First-principles data

Q: What does DFT-PBEsol give for SrPbTeO6 (No. 149) (+3% shear deformation between [0001] and [11-20])?
A: The energy difference ΔE with respect to the unstrained lattice is 1.494 meV/atom and the σ_shear is 1.029 GPa.

Q: What does TPSS give for wurtzite cadmium selenide (No. 186) (+1% equibiaxial strain in (10-10))?
A: The energy difference ΔE with respect to the unstrained lattice is 1.063 meV/atom and the average in-plane stress (σxx + σyy)/2 (tensile > 0) is 0.631 GPa.

Task: estimate the rVV10 result for Hf2ZrSnSe8 (P3m1) (+1.2% shear strain between [11-20] and [0001]).
Answer: energy difference ΔE with respect to the unstrained lattice 0.113 meV/atom and σ_shear 0.116 GPa

Q: What does PET-MAD-S 1.6+D3(BJ) (machine-learned potential) give for RbBe2F5 (No. 5) (+3% shear deformation between [010] and [100])?
A: The energy difference ΔE with respect to the unstrained lattice is 0.722 meV/atom and the σ_shear is 0.605 GPa.

Q: What does PET-OMAD-S (machine-learned potential) give for BaCu4As2 (No. 65) (+1.2% equibiaxial strain in (100))?
A: The energy difference ΔE with respect to the unstrained lattice is 2.128 meV/atom and the average in-plane stress (σxx + σyy)/2 (tensile > 0) is 1.543 GPa.

Task: estimate the r2SCAN+SOC result for Rb2MgCdF6 (Fm-3m) (+0.75% biaxial strain in the (001) plane).
Answer: energy difference ΔE with respect to the unstrained lattice 0.749 meV/atom and average in-plane stress (σxx + σyy)/2 (tensile > 0) 1.046 GPa

Task: estimate the Hartree-Fock+SOC result for ordered HgSn0.5Si0.5As2 (No. 82) (under biaxial strain of +2% in the (001) plane, other dimensions fixed).
Answer: energy difference ΔE with respect to the unstrained lattice 9.435 meV/atom and average in-plane stress (σxx + σyy)/2 (tensile > 0) 2.722 GPa

Task: estimate the DFT-HSE06 result for L12 CrPd3 (uniaxial [001] strain of -1.5%) (remark: doubtful).
Answer: energy difference ΔE with respect to the unstrained lattice -2.997 meV/atom and applied uniaxial stress (σ > 0 for tension) 0.544 GPa

Q: What does DFT-PBEsol give for B3N2P (I-4m2) (-1.6% uniaxial strain along [110])?
A: The energy difference ΔE with respect to the unstrained lattice is 3.030 meV/atom and the applied uniaxial stress (σ > 0 for tension) is -7.834 GPa.

Task: estimate the DFT (LDA) result for pyrite-type tin dioxide (+0.75% shear deformation between [110] and [001]).
Answer: energy difference ΔE with respect to the unstrained lattice 0.235 meV/atom and σ_shear 0.879 GPa

Task: estimate the r2SCAN+D3(BJ) result for magnesium metagermanate (MgGeO3) (No. 11) (+1.2% equibiaxial strain in (001)).
Answer: energy difference ΔE with respect to the unstrained lattice 2.833 meV/atom and average in-plane stress (σxx + σyy)/2 (tensile > 0) 3.159 GPa

Task: estimate the DFT-r2SCAN result for ordered In0.5Al0.5Sb (No. 160) (-1.5% equibiaxial strain in (0001)).
Answer: energy difference ΔE with respect to the unstrained lattice 4.948 meV/atom and average in-plane stress (σxx + σyy)/2 (tensile > 0) -1.688 GPa

Q: What does PET-OMAD-S+D3(BJ) (machine-learned potential) give for BaZrAsPO8 (Cm) (-1.6% biaxial strain in the (001) plane)?
A: The energy difference ΔE with respect to the unstrained lattice is 2.826 meV/atom and the average in-plane stress (σxx + σyy)/2 (tensile > 0) is -1.907 GPa.

Q: What does MACE-MPA-0 (machine-learned potential) give for AuAgCl6 (No. 149) (+2.25% shear deformation between [0001] and [1-100])?
A: The energy difference ΔE with respect to the unstrained lattice is 0.230 meV/atom and the σ_shear is 0.133 GPa.

Task: estimate the PET-OMat-S (machine-learned potential) result for Ti2NbSi2 (No. 127) (uniaxial [110] strain of +3%).
Answer: energy difference ΔE with respect to the unstrained lattice 10.28 meV/atom and applied uniaxial stress (σ > 0 for tension) 7.021 GPa

Task: estimate the MACE-MPA-0 (machine-learned potential) result for beta-Al2TiO5 (Cmcm) (+2.4% uniaxial strain along [010], other dimensions held).
Answer: energy difference ΔE with respect to the unstrained lattice 6.084 meV/atom and applied uniaxial stress (σ > 0 for tension) 7.610 GPa

Q: What does DFT (LDA) give for MgB2GeO6 (No. 148) (+3% equibiaxial strain in (11-20))?
A: The energy difference ΔE with respect to the unstrained lattice is 15.65 meV/atom and the average in-plane stress (σxx + σyy)/2 (tensile > 0) is 9.219 GPa.

Task: estimate the DFT-r2SCAN result for Pb3Sn3SeS5 (No. 8) (+0.75% equibiaxial strain in (100)).
Answer: energy difference ΔE with respect to the unstrained lattice 0.486 meV/atom and average in-plane stress (σxx + σyy)/2 (tensile > 0) 0.357 GPa

Task: estimate the DFT-PBEsol result for 4H-zinc sulfide (No. 186) (uniaxial [0001] strain of -0.8%).
Answer: energy difference ΔE with respect to the unstrained lattice 0.534 meV/atom and applied uniaxial stress (σ > 0 for tension) -0.966 GPa

Task: estimate the r2SCAN+D3(BJ) result for ZrPtS3Te (No. 156) (-0.5% equibiaxial strain in (0001)).
Answer: energy difference ΔE with respect to the unstrained lattice 0.588 meV/atom and average in-plane stress (σxx + σyy)/2 (tensile > 0) -0.812 GPa

Q: What does PET-OMat-S (machine-learned potential) give for MnCoTe (F-43m) (+1.5% uniaxial strain along [111])?
A: The energy difference ΔE with respect to the unstrained lattice is 1.369 meV/atom and the applied uniaxial stress (σ > 0 for tension) is 1.783 GPa.

Task: estimate the DFT-PBEsol result for Ca2Ge (Fm-3m) (+1.5% biaxial strain in the (001) plane, other dimensions held).
Answer: energy difference ΔE with respect to the unstrained lattice 3.973 meV/atom and average in-plane stress (σxx + σyy)/2 (tensile > 0) 1.388 GPa

Q: What does DFT-r2SCAN give for α-cristobalite SiO2 (P41212) (+2% uniaxial strain along [001])?
A: The energy difference ΔE with respect to the unstrained lattice is 0.785 meV/atom and the applied uniaxial stress (σ > 0 for tension) is 0.878 GPa.

Task: estimate the r2SCAN+D3(BJ) result for hafnium triselenide (HfSe3) (No. 11) (+0.75% shear deformation between [100] and [010]).
Answer: energy difference ΔE with respect to the unstrained lattice 0.128 meV/atom and σ_shear 0.232 GPa

Q: What does PET-OMAD-S (machine-learned potential) give for BeHg4Se5 (No. 82) (-1% equibiaxial strain in (001))?
A: The energy difference ΔE with respect to the unstrained lattice is 0.765 meV/atom and the average in-plane stress (σxx + σyy)/2 (tensile > 0) is -0.488 GPa.

Q: What does DFT-PBEsol give for barium hexafluorostannate (BaSnF6) (No. 166) (uniaxial [11-20] strain of -2%)?
A: The energy difference ΔE with respect to the unstrained lattice is 1.174 meV/atom and the applied uniaxial stress (σ > 0 for tension) is -1.231 GPa.

Task: estimate the DFT-r2SCAN result for CuAu-ordered copper indium sulfide (-1% equibiaxial strain in (001)).
Answer: energy difference ΔE with respect to the unstrained lattice 1.070 meV/atom and average in-plane stress (σxx + σyy)/2 (tensile > 0) -0.817 GPa

Task: estimate the PET-OMat-S (machine-learned potential) result for cobalt phosphosulfide (CoPS) (No. 31) (uniaxial [100] strain of +2%).
Answer: energy difference ΔE with respect to the unstrained lattice 3.213 meV/atom and applied uniaxial stress (σ > 0 for tension) 3.793 GPa

Task: estimate the DFT-PBEsol result for Be4SO3 (Amm2) (-2% biaxial strain in the (001) plane).
Answer: energy difference ΔE with respect to the unstrained lattice 7.458 meV/atom and average in-plane stress (σxx + σyy)/2 (tensile > 0) -6.952 GPa

Q: What does PET-OMat-S+D3(BJ) (machine-learned potential) give for Ba2LaRuO6 (No. 148) (uniaxial [0001] strain of +2%) (remark: not the ground state)?
A: The energy difference ΔE with respect to the unstrained lattice is 1.807 meV/atom and the applied uniaxial stress (σ > 0 for tension) is 1.706 GPa.

Q: What does MACE-MPA-0 (machine-learned potential) give for Sc6CuAuIn4 (No. 139) (under biaxial strain of +3% in the (001) plane, other dimensions fixed)?
A: The energy difference ΔE with respect to the unstrained lattice is 14.48 meV/atom and the average in-plane stress (σxx + σyy)/2 (tensile > 0) is 3.419 GPa.

Q: What does optPBE-vdW give for gallium(III) telluride (Ga2Te3) (No. 109) (-0.75% equibiaxial strain in (001))?
A: The energy difference ΔE with respect to the unstrained lattice is 0.766 meV/atom and the average in-plane stress (σxx + σyy)/2 (tensile > 0) is -0.407 GPa.